Computed values

CoNi (space group C2/m) / r²SCAN + spin-orbit coupling / anisotropy constant K 1.12 MJ/m³ / magnetocrystalline anisotropy energy 0.074 meV per magnetic atom / magnetic anisotropy field HK 2.0 T / κ (magnetic hardness) 0.83 / upper bound on (BH)_max 402 kJ/m³ [observed: Co0.5Ni0.5 (alloy, Fm-3m): magnetic anisotropy constant = -0.0108 MJ/m³ (293 K, K1; composition in %)]
SrIrCuAl5 (space group Imm2) / r2SCAN / modulus of the iridium nuclear quadrupole coupling e²Qq/h 121 MHz / highest NQR transition frequency for Ir 62.1 MHz
La3NiIr2Zn3 (space group P-62m) / r2SCAN / electric field gradient asymmetry η at the lanthanum nucleus 0.73
MnO4Rh (space group Cmmm) / HSE06 / max. abs. magnetic moment per Mn atom (within atomic spheres) 2.77 μB / max. abs. magnetic moment per Rh atom (within atomic spheres) 0.55 μB / max. abs. magnetic moment per O atom (within atomic spheres) 0.13 μB
FePd5Au2 (space group I4/mmm), 197Au Mössbauer spectrum / r2SCAN / Mössbauer quadrupole splitting of gold 0.85 mm/s / main component Vzz of the EFG tensor at Au 7.94 ×10²¹ V/m² / electric field gradient asymmetry η at the gold nucleus 0.27
YCo (space group R-3m) / r²SCAN + spin-orbit coupling / local orbital moment on Y for spin quantisation along the a axis -0.007 μB
Ag3MnBr2Cl6 (space group P-1) / r²SCAN+U+rVV10 / spontaneous magnetization 0.15 T / degree of spin polarisation at the Fermi energy 21 %
Ir2Nb3Ru3 (space group Pmmm), 193Ir Mössbauer resonance / r2SCAN / Mössbauer quadrupole splitting of iridium 0.60 mm/s / main component Vzz of the EFG tensor at Ir 3.59 ×10²¹ V/m² / electric field gradient asymmetry η at the iridium nucleus 0.71
FGT (space group P6_3/mmc) / r²SCAN + spin-orbit coupling / anisotropy constant K -0.21 MJ/m³ / magnetocrystalline anisotropy energy -0.050 meV per magnetic atom
CuS2Se2V2 (space group F-43m) / HSE06 / theoretical band gap 0.0 eV
AlB6O18ScSr6 (space group R-3), Gd(Sr) defect, in the growth regime where the defect forms most readily / r²SCAN with HSE06 band edges / defect formation energy at the valence band maximum (q = +1) -3.49 eV / defect formation energy at the valence band maximum (q = 0) 2.20 eV / defect formation energy at the valence band maximum (q = -1) 8.04 eV
BaIr2Al3 (space group Cmcm), 193Ir Mössbauer spectrum / r2SCAN / Mössbauer quadrupole splitting of iridium -4.98 mm/s / main component Vzz of the EFG tensor at Ir -32.3 ×10²¹ V/m² / electric field gradient asymmetry η at the iridium nucleus 0.02
Au6MgZn12 (space group R-3) / r2SCAN / main component Vzz of the EFG tensor at Au 12.1 ×10²¹ V/m² / electric field gradient asymmetry η at the gold nucleus 0.60
NPSc3 (space group Cmcm) / r2SCAN / hull distance 46 meV atom⁻¹ / cohesive energy 5.60 eV/atom / total density of states (TDOS) at EF 0.50 per eV per atom / band-structure Sommerfeld coefficient γ_band 5.90 mJ/(mol K²) / ρ 3.80 g/cm^3
Cl18LuTa6 (space group R-3) / r²SCAN+rVV10 / hull distance 0.0 meV atom⁻¹ / cohesive energy 4.90 eV/atom / ρ 5.15 g/cm^3 / formation energy per atom including spin-orbit coupling -1.764 eV/atom
Cl4CuFr (space group C2/c) / r²SCAN+rVV10 shifted to the HSE06 gap / linear absorption coefficient (direct transitions, 589 nm) 5.6 per μm
Si/amorphous CaxZn1−xO (x = 0.9) interface / r2SCAN (remark: a learned potential made the glass; this method failed its lab check) / density of the dielectric 3.165 g/cm^3 / gate dielectric optical permittivity ε_opt 3.409
alpha-lanthanum sulfide / r²SCAN + spin-orbit coupling (remark: The undoped crystal's own electrons and holes change the coefficient by 10 μV/K or more up to 10¹⁸ per cm³ at 900 K, and the second set's often at heavier doping and lower temperature too. Those values hang on the gap, and on giving electrons and holes the same relaxation time. r2SCAN usually makes a gap too narrow. HSE06 gives these bands a gap of 1.68 eV) / intrinsic Seebeck coefficient at 600 K with DOS scattering -1053 μV/K
V2Ni3Si (space group P63/mmc) / r²SCAN + spin-orbit coupling / anisotropy constant K -0.088 MJ/m³ / magnetocrystalline anisotropy energy -0.019 meV per magnetic atom
InxAl1−xAs (x = 0.75)/In0.5Al0.5As0.125P0.875 heterojunction (substrate: InP(001)) / HSE06 + spin-orbit coupling / CBO (second layer − the first layer) 0.586 eV
Al2AuCoIr2Ti2 (space group P-4m2) / r²SCAN + spin-orbit coupling / local orbital moment on Ti for spin quantisation along the c axis 0.015 μB / local orbital moment on Co for spin quantisation along the c axis 0.026 μB / local orbital moment on Ti for spin quantisation along the a axis 0.017 μB / local orbital moment on Co for spin quantisation along the a axis 0.031 μB
Na3NpF8 (space group I4/mmm) / r2SCAN / spontaneous magnetization 0.15 T
HgIn4S8Sn (space group R3m) / r2SCAN / main component Vzz of the EFG tensor at Hg 2.66 ×10²¹ V/m² / electric field gradient asymmetry η at the mercury nucleus 0.00 / modulus of the mercury nuclear quadrupole coupling e²Qq/h 24.9 MHz / highest NQR transition frequency for Hg 12.5 MHz
Fe3Sc2Si (space group P6_3/mmc) / r²SCAN + spin-orbit coupling / local orbital moment on Fe for spin quantisation along the c axis 0.048 μB / local orbital moment on Fe for spin quantisation along the a axis 0.042 μB